Hf$_5$Al$_2$C$_3$ (R$\bar{3}$m, no. 166) (biaxially strained by +1.5% in the (0001) plane) was studied in DFT-PBE, where its D(E) averaged from about 0.2 eV below to about 0.2 eV above E$_F$ equals 0.267 states/eV per atom, its strain energy equals 7.313 meV/atom and its avg. in-plane stress (+ = tension) equals 5.048 GPa.
Within DFT-PBE, Al$_2$PAs (P$\bar{4}$m2, no. 115) (biaxially strained by -2.4% in the (001) plane) is found to have a static relative permittivity of 10.9.
Sc$_2$GaAlO$_6$ (Cm, no. 8) was studied in DFT-PBE, where its mean radius of the first coordination shell around the scandium site equals 2.110 Å.
Within DFT-PBE, cubic BaTiO3 (Pm-3m) (+2% uniaxial strain along [111], other dimensions held) is found to have a CBM effective mass of 0.60 m_e. When BaTiO3 (P4mm) is measured, the electron mass is 6.5 m_e (n-type).